First-principles data

We ran r²SCAN on dissolved Ge in NiSi in Pnma (rich limits set by the pure elements or spontaneous vacancies, ignoring other compounds) (remark: not checked against measurements) and found that its equilibrium activation energy of diffusion as an interstitial, from its most stable site (Ni-rich) is 5.50 eV and its equilibrium activation energy of diffusion as an interstitial, from its most stable site (Si-rich) is 4.55 eV. When In in solid solution in TiSi<sub>2</sub> in #70 (chemical potentials bounded by the elemental phases or spontaneous vacancy formation, competing compounds not considered) is calculated with optB86b-vdW on r²SCAN geometries (remark: not checked against measurements), the equilibrium activation energy of diffusion as an interstitial, from its most stable site (Ti-rich) is 4.39 eV and the equilibrium activation energy of diffusion as an interstitial, from its most stable site (Si-rich) is 3.56 eV. When dissolved Au in CoSi2 in Fm-3m (rich limits set by the pure elements or spontaneous vacancies, ignoring other compounds) is calculated with optB86b-vdW on r²SCAN geometries (remark: not checked against measurements; a lower, disordered structure isn't counted; this route is in doubt), the equilibrium activation energy of diffusion as an interstitial, from its most stable site (Co-rich) is 3.03 eV and the equilibrium activation energy of diffusion as an interstitial, from its most stable site (Si-rich) is 3.81 eV. We ran optB86b-vdW on r²SCAN geometries on Ag in solid solution in W<sub>2</sub>C in #162 (chemical potentials bounded by the elemental phases or spontaneous vacancy formation, competing compounds not considered) (remark: not checked against measurements) and found that its equilibrium activation energy of diffusion as an interstitial, from its most stable site (W-rich) is 4.90 eV and its equilibrium activation energy of diffusion as an interstitial, from its most stable site (C-rich) is 4.97 eV. When dissolved Ru in TaSi2 in P6222 (rich limits set by the pure elements or spontaneous vacancies, ignoring other compounds) is calculated with PBEsol on r²SCAN geometries (remark: not checked against measurements), the equilibrium activation energy of diffusion as an interstitial, from its most stable site (Ta-rich) is 4.15 eV and the equilibrium activation energy of diffusion as an interstitial, from its most stable site (Si-rich) is 5.89 eV. We ran PBEsol on r²SCAN geometries on dissolved Cu in VN in P-6m2 (rich limits set by the pure elements or spontaneous vacancies, ignoring other compounds) (remark: not checked against measurements) and found that its equilibrium activation energy of diffusion as an interstitial, from its most stable site (V-rich) is 7.11 eV and its equilibrium activation energy of diffusion as an interstitial, from its most stable site (N-rich) is 9.87 eV. We ran RPBE on r²SCAN geometries on Li in solid solution in HfN in #225 (chemical potentials bounded by the elemental phases or spontaneous vacancy formation, competing compounds not considered) (remark: not checked against measurements) and found that its equilibrium activation energy of diffusion as an interstitial, from its most stable site (Hf-rich) is 6.37 eV and its equilibrium activation energy of diffusion as an interstitial, from its most stable site (N-rich) is 7.14 eV. We ran RPBE on r²SCAN geometries on dissolved Co in Ta2N in P-31m (rich limits set by the pure elements or spontaneous vacancies, ignoring other compounds) (remark: not checked against measurements) and found that its equilibrium activation energy of diffusion as an interstitial, from its most stable site (Ta-rich) is 3.20 eV and its equilibrium activation energy of diffusion as an interstitial, from its most stable site (N-rich) is 4.37 eV. When Mn in solid solution in Ti in #194 is calculated with r²SCAN (remark: this method missed its lab check), the equilibrium activation energy of diffusion as an interstitial, from its most stable site is 1.82 eV. We ran optB86b-vdW on r²SCAN geometries on W in solid solution in NbN in #187 (chemical potentials bounded by the elemental phases or spontaneous vacancy formation, competing compounds not considered) (remark: not checked against measurements; this route is in doubt) and found that its equilibrium activation energy of diffusion as an interstitial, from its most stable site (Nb-rich) is 12.95 eV and its equilibrium activation energy of diffusion as an interstitial, from its most stable site (N-rich) is 15.63 eV. When dissolved Si in TiC in Fm-3m (rich limits set by the pure elements or spontaneous vacancies, ignoring other compounds) is calculated with optB86b-vdW on r²SCAN geometries (remark: not checked against measurements), the equilibrium activation energy of diffusion as an interstitial, from its most stable site (Ti-rich) is 5.48 eV and the equilibrium activation energy of diffusion as an interstitial, from its most stable site (C-rich) is 5.51 eV. When Ru in solid solution in WN in #221 (chemical potentials bounded by the elemental phases or spontaneous vacancy formation, competing compounds not considered) is calculated with r²SCAN (remark: not checked against measurements; this route is in doubt), the equilibrium activation energy of diffusion as an interstitial, from its most stable site (W-rich) is 5.33 eV and the equilibrium activation energy of diffusion as an interstitial, from its most stable site (N-rich) is 6.29 eV.